r2SCAN on r2SCAN+rVV10 geometries gives a surface Rh atom (bonded to H and 9 Rh, and to Si of the adsorbate; 0.1 Å above the adsorbate-free surface's top heavy atom) beside reacted SiH2I2 (split into SiH (on Rh), H (on Rh) and 2 × I (on Rh)) on uncovered (111) face of rhodium (surface coverage 1.01 nm⁻²) (remark: other products may be lower) a ground-state partial charge on Rh from Bader analysis of -0.32 e and a Bader charge on Rh in the core-hole state, including the charge of the hole of -0.36 e.